{"formula": "ZrCrSi4C6", "sg": "Pmm2, No. 25", "case": "-1% uniaxial strain parallel to [001]", "xc": "PBEsol", "density of states N(E) averaged over approximately EF ± 0.4 eV [states/eV per atom]": 0.237, "spin polarization P close to the Fermi level [%]": 7.09, "largest local magnetic moment (spin contribution) [μB]": 0.710, "strain energy per atom [meV atom⁻¹]": 0.862, "σ (uniaxial, tension positive) [GPa]": -2.414}
{"formula": "Cs3KO8", "sg": "C2", "case": "on the lattice of Cs3RbO8", "xc": "PBEsol", "mean NN distance [Å]": 1.830, "average nearest-neighbor distance at the 10-coordinate K site [Å]": 2.872}
{"formula": "SnTiPtSe6", "sg": "P-31m, No. 162", "xc": "vdW-DF", "density of states N(E) averaged over approximately EF ± 0.4 eV [states/eV per atom]": 0.261}
{"formula": "RuGe2", "sg": "P4/mmm, No. 123", "case": "same cell size and shape as RuSi2", "xc": "PBEsol", "stiffness matrix element C33 [GPa]": 528.3, "stiffness matrix element C44 [GPa]": 32.90, "ν_VRH": 0.365, "polycrystalline longitudinal sound velocity [km/s]": 6.085, "S-wave velocity of the polycrystalline material [km/s]": 2.806, "Debye characteristic temperature from elastic data [K]": 388.5}
{"formula": "AgBGeS4", "sg": "I-4, No. 82", "xc": "HSE06", "cell volume per atom [Å³ per atom]": 20}
{"formula": "Fe7Ni2", "sg": "P-3m1, No. 164", "case": "under biaxial strain of +2.4% in the (0001) plane", "xc": "PBEsol", "strain energy per atom [meV atom⁻¹]": 16.08, "average of the two in-plane principal stresses (tension taken as positive) [GPa]": 9.623}
{"formula": "RuCoNi2", "sg": "Imm2, No. 44", "case": "-0.75% uniaxial strain parallel to [001]", "xc": "PET-OMat-S (machine-learned potential)", "cell volume per atom [Å³ per atom]": 12}
{"formula": "Nb2V2S5Se3", "sg": "P3m1, No. 156", "case": "under an applied pressure of 3 GPa", "xc": "r²SCAN+D3(BJ)", "magnetic moment per atom [μB/atom]": 0.2}
{"formula": "BeO", "sg": "P42/mnm", "case": "-1% uniaxial strain along [100]", "xc": "HSE06+BSE", "binding energy of the lowest Q = 0 exciton [eV]": 0.745, "lowest dipole-allowed exciton energy [eV]": 8.576, "RI at 589 nm (incl. excitons)": 1.753, "lab value": "unstrained BeO (hexagonal, P63mc): refractive index = 1.72 (at 589 nm); unstrained BeO (wurtzite, P63mc): exciton binding energy = 175 meV"}
{"formula": "Rb4ZrTiAs4", "sg": "I222", "case": "on the lattice of Rb4ZrTiSb4", "xc": "PET-OMat-S (machine-learned potential)", "bulk modulus K [GPa]": 5}
{"formula": "CoPdAu2In", "sg": "P3m1, No. 156", "case": "+1% uniaxial strain parallel to [0001]", "xc": "PBEsol", "magnetic moment per atom [μB/atom]": 0.0}
{"formula": "CsIn4I5", "sg": "R-3m, No. 166", "xc": "WC", "lowest ω_opt(Γ) (< 0 if imaginary) [1/cm]": 27.74}